With r2SCAN meta-GGA, we obtain for LiNi3AlO5 [Cm] a rigidity modulus of 109 GPa and a tensile modulus of 274 GPa.
Calculations on TiVAlB6 [R3m] with GGA-PBE yield a heat of formation of -0.62 eV/atom.
Calculations on Ra3SrTh2O8 [Cm] with r2SCAN meta-GGA yield a heat of formation of -3.28 eV/atom.
With HSE06 hybrid DFT, we obtain for RbAg3S2 [P-3m1] a computed minimum direct energy gap of 3.09 eV.
With HSE06 hybrid DFT, we obtain for Ga2Te3 [Cc] a computed band gap of 1.36 eV. In the lab, Ga2Te3 (sphalerite, F-43m) shows a band gap of 1.35 eV (298 K).
Calculations on trirutile LiFe2F6 [P42/mnm] with r²SCAN+rVV10 yield a net magnetic moment μ of 0.00 μB/atom.
With PBEsol, harmonic, we obtain for Mg3BN3 [P63/mmc] a minimum PBEsol ω_opt at Γ (< 0 if imaginary) of 48 cm^-1, a highest Γ-point phonon frequency without LO-TO splitting (PBEsol) of 1810 cm^-1, a PBEsol frequency of the softest cell-doubling mode (negative values denote imaginary modes) of 31 cm^-1, a largest imaginary phonon frequency from PBEsol (shown as negative, 0 if none) of -64 cm^-1 and a highest phonon frequency calculated with PBEsol of 1810 cm^-1.
Calculations on Cs2Pb3F14 [C2/m] with r2SCAN meta-GGA yield a heat of formation of -2.34 eV/atom.
With r²SCAN+U, we obtain for RaLaCoTiO6 [R-3] a net magnetic moment μ of 0.00 μB/atom.
Calculations on MoF3 [Pm-3m] with r²SCAN linear response, mean field yield a T_N^MFA (linear response) of 557 K.
Calculations on Hf2RuAu2 [I4/mmm] with r2SCAN meta-GGA yield a largest atom-resolved magnetic moment of 0.60 μ_B, a spontaneous magnetization of 0.04 T, a magnitude of the spin polarisation of the Fermi-level density of states of 18 % and a ferromagnetic stabilization energy relative to the lowest competing magnetic order of 3 meV per magnetic atom.
With HSEsol, we obtain for beta-BaZn2As2 [I4/mmm] a computed minimum direct energy gap of 0.62 eV and a crystal density of 6.20 g/cm³.